{"formula": "Mn2HfPb3O9", "sg": "No. 164", "xc": "TASK", "hole mass (harmonic mean over directions) [m_e]": 0.689, "largest spin moment on one atom [μB]": 2.992}
{"formula": "SnRb2Sb2", "sg": "No. 72", "xc": "PBEsol", "lowest optical phonon at the zone centre (negative if imaginary) [cm⁻¹]": 35.76}
{"formula": "WC2", "sg": "R-3m", "xc": "HSE03", "density of states within about 0.2 eV of the Fermi level [states/eV per atom]": 0.230, "mean Fermi velocity [10⁵ m/s]": 10.39, "shear modulus (Hill average) [GPa]": 173.5, "Young's modulus (Hill average) [GPa]": 456.5, "elastic constant C11 [GPa]": 825.7, "elastic constant C12 [GPa]": 165.6}
{"formula": "α-dimagnesium diphosphate", "xc": "PBEsol", "static dielectric constant": 7.0, "experiment": "static permittivity = 6.1 (α, ceramic, at microwave frequency)"}
{"formula": "Zn4Hg2SeTe5", "sg": "No. 156", "xc": "HSE06", "volume [Å³/atom]": 30.0}
{"formula": "Sc6GeTe4S", "sg": "No. 12", "xc": "r2SCAN", "volume [Å³/atom]": 23.6}
{"formula": "LiReO4", "sg": "I41cd", "xc": "r2SCAN", "formation energy [eV/atom]": -2.00, "experiment": "LiReO4 (phase not stated): formation enthalpy = -253.4 kcal/mol, or -1.831 eV/atom (298 K)"}
{"formula": "Ti2ZrMoO8", "sg": "No. 89", "case": "at 4.5 GPa", "xc": "PBEsol+DMFT", "largest lasting moment of a d shell in the paramagnet [μB]": 1.796, "largest instantaneous moment of a d shell [μB]": 2.151}
{"formula": "Zr2Pt2Se5Te3", "sg": "Pm", "case": "+1.6% uniaxial strain along [100], other dimensions held", "xc": "OFR2", "density of states within about 0.4 eV of the Fermi level [states/eV per atom]": 0.253}
{"formula": "Fe3WSi2", "sg": "No. 123", "case": "at 6 GPa", "xc": "PBEsol+DMFT", "calculated band gap [eV]": 0.00}
{"formula": "Ga5InP2Sb4", "sg": "No. 156", "case": "at 1 GPa", "xc": "SG4", "volume [Å³/atom]": 25.9}
{"formula": "ZnSnPbSe3", "sg": "No. 156", "xc": "HSE06", "formation energy [eV/atom]": -0.48}
{"formula": "Zn2Ba3Ge2", "sg": "No. 71", "xc": "HSE06", "shear modulus (Hill average) [GPa]": 19.57, "Young's modulus (Hill average) [GPa]": 48.83, "Poisson's ratio (Hill average)": 0.248, "longitudinal speed of sound in a polycrystal [km/s]": 3.356, "transverse speed of sound in a polycrystal [km/s]": 1.943, "elastic Debye temperature [K]": 203.3}
{"formula": "PuAsTe", "sg": "P4/nmm", "xc": "HSE06", "density of states within about 0.2 eV of the Fermi level [states/eV per atom]": 0.259, "spin polarisation near the Fermi level [%]": 7.25, "largest spin moment on one atom [μB]": 4.756}
{"formula": "B7As3Sb4", "sg": "No. 146", "case": "-3.6% (0001) biaxial strain", "xc": "HSE06", "calculated smallest direct gap [eV]": 2.304, "hole mass (harmonic mean over directions) [m_e]": 0.240, "mean in-plane stress, positive in tension [GPa]": -13.57}
{"formula": "AuAgRb2Cs2P2", "sg": "No. 5", "case": "applied [010]–[100] shear of +1.2%", "xc": "TASK", "hole mass (harmonic mean over directions) [m_e]": 1.844}